orthorhombic Hf3Nb6Al5Hg [Amm2], middle pair | HSE06 | density of states within about 0.4 eV of the Fermi energy: 0.512 states/eV per atom
Ba3MgO [Pm-3m] | PBEsol | density of states within about 0.4 eV of the Fermi energy: 0.945 states/eV per atom | G_Hill: 12.27 GPa | VRH-averaged elastic modulus E: 32.30 GPa | elastic tensor component C11: 37.62 GPa | elastic tensor component C12: 25.10 GPa | elastic tensor component C44: 19.20 GPa
β1-Ni3Si, chromium on the nickel site, 1 of 24 replaced | PBEsol | density of states within about 0.4 eV of the Fermi energy: 0.623 states/eV per atom | spin polarization near E_F: -1.46 % | total magnetization of the cell: 4.205 μ_B | max. atomic spin moment m_s: 2.233 μ_B
A15 Mo3Pt [Pm-3n], Au substituting for Pt, 1 in 8 | vdW-DF-cx | density of states within about 0.4 eV of the Fermi energy: 0.993 states/eV per atom
Ti2Ru3RhAl2 [Pmm2], neutral Ru vacancy (next to 2 Al and 6 Ti), 32-atom cell | r2SCAN-L | density of states within about 0.4 eV of the Fermi energy: 0.407 states/eV per atom
Hf3Ni4Si2 [P31m], neutral Hf vacancy, 27-atom cell | SCAN | density of states within about 0.4 eV of the Fermi energy: 0.694 states/eV per atom
rhombohedral Ca4Zn2Al [R-3m], germanium on the aluminum site, 1 of 4 replaced | r2SCAN | density of states within about 0.4 eV of the Fermi energy: 0.647 states/eV per atom
L12 Fe3Pt [Pm-3m], V substituting for Pt, 1 in 8 | r2SCAN (remark: doubtful) | density of states within about 0.4 eV of the Fermi energy: 0.888 states/eV per atom | spin polarization near E_F: -68.67 % | total magnetization of the cell: 70.24 μ_B | max. atomic spin moment m_s: 3.062 μ_B
SrRu2GeP [I4mm], neutral O interstitial, 25-atom cell | r2SCAN+rVV10 | density of states within about 0.4 eV of the Fermi energy: 0.355 states/eV per atom
tetragonal HfNiSi2 [P4/nmm] | r2SCAN | density of states within about 0.4 eV of the Fermi energy: 0.574 states/eV per atom
triclinic Hf3Zr4CN6 [P1] | HISS | density of states within about 0.4 eV of the Fermi energy: 0.237 states/eV per atom
trigonal Sn2GeSi [P-3m1], neutral missing silicon atom, 32 atoms/cell | PBEsol | density of states within about 0.4 eV of the Fermi energy: 0.297 states/eV per atom